Computed values

β-WB (Cmcm) (-1.2% uniaxial strain along [010]) was studied in DFT-r2SCAN (remark: without LO-TO splitting), where its highest-frequency Γ mode without LO–TO splitting equals 658 cm⁻¹.

PdNiPt8 (P4/m) (biaxially strained by -1.6% in the (001) plane) was studied in DFT-r2SCAN, where its lattice parameter a equals 6.073 Å, its volumetric mass density equals 19.46 g/cm^3 and its average nearest-neighbor distance ⟨d_NN⟩ equals 2.663 Å.

RbLiZnS2 (C2/c) (+4.5% biaxial strain in the (100) plane) was studied in DFT-r2SCAN, where its strain energy equals 16.25 meV atom⁻¹ and its mean in-plane normal stress in the tension-positive convention equals 2.478 GPa.

Within MACE-MPA-0 (machine-learned potential), Ga2AgCaGe (I4mm) is found to have a mean atomic volume of 21 Å3/atom.

Ta2Nb2TiN5 (P3m1) (at the lattice parameters of TiNb2Mo2N5) was studied in DFT-PBEsol, where its DOS within ~0.2 eV of E_F equals 0.272 states/eV per atom.

Zn4AuCuLa2Ge2 (Amm2) was studied in DFT-HSE06, where its ΔE_f equals -0.6 eV per atom.

Au4O3 (I4_1/amd) was studied in DFT-PBEsol (remark: without LO-TO splitting), where its highest-frequency Γ mode without LO–TO splitting equals 568 cm⁻¹.

Within DFT-PBEsol, AlAuSSe (I2_12_12_1) is found to have a mean atomic volume of 22 Å3/atom.